formula; symmetry; case; theory; average isomer shift relative to Ru metal [mm/s]
Ta4Ru5Ga; P4/mmm; Mössbauer signal from 99Ru nuclei; r²SCAN; -0.12
Ru2Rh; Cm; Mössbauer signal from 99Ru nuclei; r²SCAN; -0.01
MoRu6Al5; Immm; 99Ru Mössbauer spectrum; r²SCAN; -0.34
Zr5TaRu6; Immm; Mössbauer signal from 99Ru nuclei; r²SCAN; -0.05
Nb6MoRu3; P21/m; Mössbauer signal from 99Ru nuclei; r²SCAN; 0.02
CrRu6Ga5; Immm; 99Ru Mössbauer spectrum; r²SCAN; -0.50
Nb6NiRu5; C2/m; 99Ru Mössbauer spectrum; r²SCAN; 0.07
Sc3Nb3Ru10B4; Amm2; Mössbauer signal from 99Ru nuclei; r²SCAN; -0.13
CoRu3; Pmmn; 99Ru Mössbauer spectrum; r²SCAN; 0.05
NiRu3Al4; Pmmm; 99Ru Mössbauer spectrum; r²SCAN; -0.40
W3Ru3Ir2; Pmmm; Mössbauer signal from 99Ru nuclei; r²SCAN; -0.04
Ta2Ru5Rh; Pbam; Mössbauer signal from 99Ru nuclei; r²SCAN; 0.02
NaRu2(P2O7)2; P-1; Mössbauer signal from 99Ru nuclei; r²SCAN; -0.50
Y2Ru3IrGe4; P-4m2; Mössbauer signal from 99Ru nuclei; r²SCAN; -0.47
Ta3Ru4Zn; Pmmm; 99Ru Mössbauer spectrum; r²SCAN; -0.15
YbRu2; P63/mmc; 99Ru Mössbauer spectrum; r²SCAN; 0.17